DFT results

formula & symmetry & case & method & remark & result \\
\hline
Co20Si80 (amorphous) & - & melt-quenched, ferromagnetic initial moments, static lattice, two-current model & LDA + Kubo-Greenwood on PBEsol geometries & the same calculation in PBEsol missed its lab check on glasses; spin mixing could raise it; such Si-rich glasses come out far too low; not fully relaxed; a learned potential made the glass & residual electrical resistivity ρ_res 196 μΩ·cm \\
cubic iridium & Fm-3m & randomly placed Nb atoms on Ir sites, 2.9 defects per 100 lattice sites, static lattice, directionally averaged & LDA + Kubo-Greenwood on PBEsol geometries & spin-orbit coupling, which is left out, would probably raise it & residual (zero-temperature) resistivity 7.3 μΩ·cm; specific residual resistivity of the defects ρ0/c 2.5 μΩ cm per % of sites \\
Cu & Fm-3m & randomly placed I atoms on Cu sites, 5.8 per 100 lattice sites, atoms at rest, averaged over directions & LDA + Kubo-Greenwood on PBEsol geometries & the lattice partly rebuilt itself on relaxing; a cell changed shape, which a film might not allow; not fully relaxed & residual (zero-temperature) resistivity 48.0 μΩ·cm; specific residual resistivity of the defects ρ0/c 8.3 μΩ cm per % of sites \\
cubic rhodium & Fm-3m & randomly placed Cl atoms on Rh sites, 2.9 defects per 100 lattice sites, static lattice, directionally averaged & r2SCAN + Kubo-Greenwood on PBEsol geometries & - & residual (zero-temperature) resistivity 11.7 μΩ·cm; specific residual resistivity of the defects ρ0/c 4.1 μΩ cm per % of sites \\
cubic cobalt disilicide & Fm-3m & randomly placed Sn atoms on Si sites, 12.1 defects per 100 lattice sites, i.e. 18% of the Si sublattice, static lattice, directionally averaged & LDA + Kubo-Greenwood on PBEsol geometries & over 15% unsure, as the sampled cells differ & residual (zero-temperature) resistivity 24.6 μΩ·cm; specific residual resistivity of the defects ρ0/c 2.0 μΩ cm per % of sites \\
Ni30Al45O25 (amorphous) & - & melt-and-quench structure, atoms held fixed & LDA + Kubo-Greenwood on PBEsol geometries & the same calculation in r2SCAN missed its lab check on glasses; its elements have begun to separate, so it may depend on the cell's size; a learned potential made the glass & residual electrical resistivity ρ_res 246 μΩ·cm \\
orthorhombic titanium disilicide & Fddd & randomly placed Ru atoms on Ti sites, 2.9 defects per 100 lattice sites, i.e. 9% of the Ti sublattice, static lattice, directionally averaged & PBEsol + Kubo-Greenwood & - & residual (zero-temperature) resistivity 93.9 μΩ·cm; specific residual resistivity of the defects ρ0/c 33 μΩ cm per % of sites \\
Ru45W30N25 (amorphous) & - & melt-and-quench structure, atoms held fixed & r2SCAN + Kubo-Greenwood on PBEsol geometries & this method missed its lab check on glasses; a learned potential made the glass & residual electrical resistivity ρ_res 165 μΩ·cm \\